DFT results

MgHg<sub>4</sub>STe<sub>4</sub> (Imm2) | SOGGA11 | computed E<sub>g</sub> (direct) 0.395 eV
Ba<sub>2</sub>H<sub>3</sub>Br (P-3m1), +1.5% shear strain between [11-20] and [1-100] | PBEsol | lowest zone-centre optic mode frequency (negative when imaginary) 69.74 cm⁻¹ | mean clamped-ion dielectric constant 4.566 | direction-averaged n(0) 2.137
Pd<sub>2</sub>InAl (P4/mmm) | PBEsol | compression modulus 148 GPa
Nb4AgPd (Cmmm) | rev-vdW-DF2 | mean density of states in a window of roughly ±0.4 eV centred on E<sub>F</sub> 0.693 states/eV per atom
CsRbAgSb (Ama2), -1.5% biaxial strain in the (001) plane | PET-OMAD-S (machine-learned potential) | atomic volume 37.5 Å³/atom
AgCuIn<sub>2</sub>Se<sub>4</sub> (I-4), at 4 GPa | PET-MAD-S 1.6 (machine-learned potential) (remark: without LO-TO splitting) | highest phonon wavenumber at q = 0 (without LO–TO splitting) 228 cm⁻¹
trigonal Rb4SeSO6 (P3m1) | r2SCAN | mean clamped-ion dielectric constant 2.491 | direction-averaged n(0) 1.578 | Δn (n<sub>e</sub> − n<sub>o</sub>) -0.038
Fr<sub>2</sub>AgScBr<sub>2</sub>Cl<sub>4</sub> (I4/mmm) | PET-MAD-S 1.6 (machine-learned potential) | E<sub>f</sub> -2.01 eV atom⁻¹